According to rev-vdW-DF2, Mg$_2$Cu$_3$Zn (R$\bar{3}$m) has a density of states within about 0.4 eV of the Fermi energy of 0.386 states/eV per atom. According to DFT-PBEsol, a Ga$_{\mathrm{Co}}$ center (6-fold site) in nonacobalt octasulfide (Co$_9$S$_8$) (I4/mmm) (on 1 of 18 sublattice sites) has a density of states within about 0.4 eV of the Fermi energy of 0.539 states/eV per atom. At the DFT-PBEsol level, a Fe$_{\mathrm{Pt}}$ center in tetragonal diplatinum silicide (on 1 of 16 sublattice sites) shows a density of states within about 0.4 eV of the Fermi energy of 0.281 states/eV per atom. At the DFT (LDA) level, a Se$_{\mathrm{Te}}$ (q = 0) center (3-fold site) in ZrMoSe$_2$Te$_2$ (Pm) (24-atom supercell) shows a density of states within about 0.4 eV of the Fermi energy of 0.491 states/eV per atom. According to GFN1-xTB (tight binding), Si$_2$CGe (P3m1) has a density of states within about 0.4 eV of the Fermi energy of 0.074 states/eV per atom. At the PBE+D3(BJ) level, TaPtS$_3$Se (P3m1) shows a density of states within about 0.4 eV of the Fermi energy of 0.293 states/eV per atom. According to DFT-PBEsol, Mn$_2$PtNi$_9$ (P4/mmm) has a density of states within about 0.4 eV of the Fermi energy of 1.244 states/eV per atom, a spin polarization near E$_F$ of -26.98 % and a maximum local spin moment of 3.225 μB. According to DFT-PBEsol, Zr$_2$TaNbN$_4$ (Pmm2) has a density of states within about 0.4 eV of the Fermi energy of 0.340 states/eV per atom. According to RPBE, Ti$_2$WNiSi$_4$ (Pm) has a density of states within about 0.4 eV of the Fermi energy of 0.423 states/eV per atom. According to DFT-PBEsol, a Cu$_{\mathrm{P}}$ (q = 0) center in SrCuP (P6$_3$/mmc) (24-atom supercell) (remark: doubtful) has a density of states within about 0.4 eV of the Fermi energy of 0.249 states/eV per atom. At the DFT (r2SCAN) level, a 2D form of ZrSnS$_2$TeSe (remark: doubtful) shows a density of states within about 0.4 eV of the Fermi energy of 0.185 states/eV per atom. According to rev-vdW-DF2, Ta substituting for Zr in Hf2Zr2CN3 (R-3m) (1 in 8) has a density of states within about 0.4 eV of the Fermi energy of 0.273 states/eV per atom. According to r2SCAN+rVV10, a V$_{\mathrm{Pt}}$ (q = 0) center (next to 2 Pt, 6 Si and 2 Ti) in TiPtSi$_2$ (Pm) (32-atom supercell) has a density of states within about 0.4 eV of the Fermi energy of 0.551 states/eV per atom. According to rSCAN, SrPbNb2O6 (Fm-3m) has a density of states within about 0.4 eV of the Fermi energy of 0.315 states/eV per atom. According to DFT-PBEsol, CoNiSi$_4$ (Pmmn) has a density of states within about 0.4 eV of the Fermi energy of 0.189 states/eV per atom. According to DFT (r2SCAN), W substituting for Mo (site 1 of 2) in δ-MoN (P63mc) (1 in 16) has a density of states within about 0.4 eV of the Fermi energy of 0.375 states/eV per atom. At the DFT (r2SCAN) level, a F$_{\mathrm{N}}$ center (next to 3 Nb and 3 Ta) in TaNb$_2$N$_3$ (P2$_1$/m) (16.7% F substitution) shows a density of states within about 0.4 eV of the Fermi energy of 0.347 states/eV per atom. At the DFT-PBE level, a Pd$_{\mathrm{Pt}}$ center in L12 PtNi$_3$ (on 1 of 8 sublattice sites) shows a density of states within about 0.4 eV of the Fermi energy of 1.531 states/eV per atom, a spin polarization near E$_F$ of -55.04 %, a total magnetization of the cell of 18.94 μB and a maximum local spin moment of 0.701 μB. At the DFT (r2SCAN) level, Zr4Co2FeNiIn2 (Amm2) shows a density of states within about 0.4 eV of the Fermi energy of 0.840 states/eV per atom. According to DFT-PBE, a N$_{\mathrm{C}}$ center (next to 6 Nb) in Nb$_2$TiC$_3$ (P$\bar{3}$m1) (8.33% N substitution) has a density of states within about 0.4 eV of the Fermi energy of 0.368 states/eV per atom. According to DFT (r2SCAN), O substituting for N (site 3 of 5) in W4CrN5 (Amm2) (20% O) has a density of states within about 0.4 eV of the Fermi energy of 0.405 states/eV per atom, a spin polarization near E$_F$ of 17.05 % and a total magnetization of the cell of 3.496 μB. At the DFT-PBEsol level, FeNiB2 (Pmc21) shows a density of states within about 0.4 eV of the Fermi energy of 0.443 states/eV per atom. According to DFT-PBEsol, a Ga$_{\mathrm{Si}}$ center (site 2 of 2) in Fe2P-type palladium silicide (11.1% Ga substitution) has a density of states within about 0.4 eV of the Fermi energy of 0.257 states/eV per atom. At the GFN1-xTB (tight binding) level, As substituting for Se (site 1 of 4) in Mo3NbS4Se4 (P3m1) (1 in 12) shows a density of states within about 0.4 eV of the Fermi energy of 0.431 states/eV per atom.